Computed values

NiRu₇ (#187), -0.5% biaxial strain parallel to (101̄0) by PBEsol => reflectance R at λ = 589 nm 70.58 %, real part of the complex refractive index at 589 nm 4.867, k at 589 nm 5.636, real part of the complex refractive index at 193 nm 0.748, k at 193 nm 2.676
Mg2AgO6Br (R3), on the lattice of Mg2AgO6I by PBEsol => reflectance R at λ = 589 nm 26.70 %, real part of the complex refractive index at 589 nm 2.772, k at 589 nm 0.947, real part of the complex refractive index at 193 nm 0.884, k at 193 nm 1.480
CdNiOS (#129) by r2SCAN => reflectance R at λ = 589 nm 32.02 %, real part of the complex refractive index at 589 nm 2.011, k at 589 nm 1.664, real part of the complex refractive index at 193 nm 1.763, k at 193 nm 1.346
Sc2Ag (I4/mmm) by MS1 => reflectance R at λ = 589 nm 51.10 %, real part of the complex refractive index at 589 nm 1.774, k at 589 nm 2.611, real part of the complex refractive index at 193 nm 2.154, k at 193 nm 1.723
3R graphite (carbon) by r2SCAN+rVV10 => reflectance R at λ = 589 nm 27.32 %, real part of the complex refractive index at 589 nm 2.527, k at 589 nm 1.212, real part of the complex refractive index at 193 nm 0.837, k at 193 nm 0.632; vs measured: C (phase not stated): refractive index = 2.42 (at 589 nm, 4-coordinate polymorph)
Al2SSe2 (I41md), at 2 GPa by HSE06+BSE => reflectance R at λ = 589 nm 17.00 %, real part of the complex refractive index at 589 nm 2.403
Sc₂MnTeO₈ (#65), spin-paired calculation by TASK => reflectance R at λ = 589 nm 24.93 %, real part of the complex refractive index at 589 nm 2.953, k at 589 nm 0.332, real part of the complex refractive index at 193 nm 2.016, k at 193 nm 0.736
Rb₂HgF₆ (#225) by r2SCAN => reflectance R at λ = 589 nm 16.50 %, real part of the complex refractive index at 589 nm 1.516, real part of the complex refractive index at 193 nm 1.463, k at 193 nm 0.006
MnNi₂Al₃ (#123) by TASK => reflectance R at λ = 589 nm 51.16 %, real part of the complex refractive index at 589 nm 2.050, k at 589 nm 2.736, real part of the complex refractive index at 193 nm 1.847, k at 193 nm 2.099
Ir₄CoAl₅ (#123), -1.2% biaxial strain parallel to (001) by PBEsol => reflectance R at λ = 589 nm 46.97 %, real part of the complex refractive index at 589 nm 2.980, k at 589 nm 2.576, real part of the complex refractive index at 193 nm 2.499, k at 193 nm 1.500
Rh₃Sn₄ (#166) by PBEsol => reflectance R at λ = 589 nm 57.01 %, real part of the complex refractive index at 589 nm 2.387, k at 589 nm 3.277, real part of the complex refractive index at 193 nm 1.353, k at 193 nm 2.472
RuAl₂ (#139), under uniaxial strain of -1% in the [110] direction by PBEsol => reflectance R at λ = 589 nm 44.54 %, real part of the complex refractive index at 589 nm 4.832, k at 589 nm 0.915, real part of the complex refractive index at 193 nm 2.227, k at 193 nm 2.904
InGa4AlN6 (Pmm2) by HSEsol => reflectance R at λ = 589 nm 16.19 %, real part of the complex refractive index at 589 nm 2.347, k at 589 nm 0.000, real part of the complex refractive index at 193 nm 2.729, k at 193 nm 0.568
Zr2MoSi2 (P4/mbm), +1.8% shear strain between [110] and [001] by PBEsol => reflectance R at λ = 589 nm 54.71 %, real part of the complex refractive index at 589 nm 3.790, k at 589 nm 3.245, real part of the complex refractive index at 193 nm 2.338, k at 193 nm 2.480
ordered Mg₀.₂₅Hg₀.₇₅Se₀.₇₅Te₀.₂₅ (#25) by r2SCAN => reflectance R at λ = 589 nm 42.56 %, real part of the complex refractive index at 589 nm 3.843, real part of the complex refractive index at 193 nm 1.293, k at 193 nm 1.718
CaPdSn6 (P4/mmm) by r2SCAN => reflectance R at λ = 589 nm 67.60 %, real part of the complex refractive index at 589 nm 2.845, k at 589 nm 4.510, real part of the complex refractive index at 193 nm 0.546, k at 193 nm 2.023
Ni₅AlSe₂ (#139), +2.25% biaxial strain in (001), no Poisson relaxation by TASK => reflectance R at λ = 589 nm 55.19 %, real part of the complex refractive index at 589 nm 2.583, k at 589 nm 3.197, real part of the complex refractive index at 193 nm 1.854, k at 193 nm 1.377
Ta₂WS₂Se₄ (#156) by rev-vdW-DF2 => reflectance R at λ = 589 nm 33.76 %, real part of the complex refractive index at 589 nm 3.694, k at 589 nm 0.522, real part of the complex refractive index at 193 nm 1.932, k at 193 nm 2.220
Pd₇AuIn₄ (#187) by r2SCAN => reflectance R at λ = 589 nm 60.83 %, real part of the complex refractive index at 589 nm 1.542, k at 589 nm 3.048, real part of the complex refractive index at 193 nm 1.507, k at 193 nm 1.616
Cs₃SF (#221), keeping the Rb₃SF lattice by G0W0+BSE => reflectance R at λ = 589 nm 11.13 %, real part of the complex refractive index at 589 nm 2.001
Ag₂HgSnS₃Se (#1) by PBEsol => reflectance R at λ = 589 nm 27.71 %, real part of the complex refractive index at 589 nm 2.834, k at 589 nm 0.991, real part of the complex refractive index at 193 nm 1.922, k at 193 nm 1.784
CaCu₂TiS₄ (#23), at 3 GPa by PBEsol => reflectance R at λ = 589 nm 32.91 %, real part of the complex refractive index at 589 nm 3.311, k at 589 nm 1.076, real part of the complex refractive index at 193 nm 1.613, k at 193 nm 1.586
Sc₂CuC₂ (#12) by r2SCAN (remark: doubtful: two programs disagree under PBEsol) => reflectance R at λ = 589 nm 38.77 %, real part of the complex refractive index at 589 nm 2.750, k at 589 nm 1.975
Ti₂VMoS₈ (#25) by LDA => reflectance R at λ = 589 nm 35.76 %, real part of the complex refractive index at 589 nm 3.559, real part of the complex refractive index at 193 nm 1.239, k at 193 nm 1.723
CoPdAs (#129) by TASK => reflectance R at λ = 589 nm 50.39 %, real part of the complex refractive index at 589 nm 3.238, k at 589 nm 2.854, real part of the complex refractive index at 193 nm 1.929, k at 193 nm 1.627
HgPbS (#156), keeping the HgGeS lattice by v2-sregTM => reflectance R at λ = 589 nm 39.63 %, real part of the complex refractive index at 589 nm 3.839, k at 589 nm 1.422, real part of the complex refractive index at 193 nm 1.536, k at 193 nm 1.907
YLuCu₂Te₄ (#10) by PBEsol => reflectance R at λ = 589 nm 43.26 %, real part of the complex refractive index at 589 nm 3.807, k at 589 nm 1.931, real part of the complex refractive index at 193 nm 1.768, k at 193 nm 2.123
Mn₄CoAl₅ (#123), +1% biaxial strain parallel to (001) by r2SCAN => reflectance R at λ = 589 nm 47.92 %, real part of the complex refractive index at 589 nm 2.648, k at 589 nm 2.651, real part of the complex refractive index at 193 nm 2.030, k at 193 nm 2.350
Sr2Ni2GeSi (P4mm) by PBEsol => reflectance R at λ = 589 nm 51.17 %, real part of the complex refractive index at 589 nm 1.612, k at 589 nm 2.526, real part of the complex refractive index at 193 nm 1.467, k at 193 nm 1.384
mercury telluride (#194), at 4 GPa by PBEsol (remark: doubtful: two programs disagree under PBEsol) => reflectance R at λ = 589 nm 42.54 %, k at 589 nm 1.326
strontium orthogermanate (#139) by HSE06+BSE => reflectance R at λ = 589 nm 11.28 %, real part of the complex refractive index at 589 nm 2.012
vanadium digermanide (#62) by PBEsol => reflectance R at λ = 589 nm 48.58 %, real part of the complex refractive index at 589 nm 4.482, k at 589 nm 2.194, real part of the complex refractive index at 193 nm 1.240, k at 193 nm 3.171